DFT results

crystal & space group & case & method & remark & result \\
\hline
fibrous red P & P-1 & interstitial Cu & r2SCAN+rVV10 with HSE06 band edges & further charges may be stable & no-phonon line energy for hole trapping by the defect in charge state -1 2.01 eV; reorganization energy for hole capture by the q = -1 defect 0.82 eV; peak emission energy E$_{em}$ for hole capture at charge -1 (if radiative) 1.19 eV; spectral width of the emission at T = 300 K (h⁺ capture, initial q = -1) 0.49 eV \\
lutetium tungsten oxide (Lu$_{2}$WO$_{6}$) & P2/c & vacant oxygen site, 4g site at (0.35, 0.03, 0.07) & r2SCAN with HSE06 band edges & further charges may be stable & no-phonon line energy for hole trapping by the defect in charge state +1 3.55 eV; reorganization energy for hole capture by the q = +1 defect 1.53 eV; peak emission energy E$_{em}$ for hole capture at charge +1 (if radiative) 2.01 eV; spectral width of the emission at T = 300 K (h⁺ capture, initial q = +1) 0.75 eV \\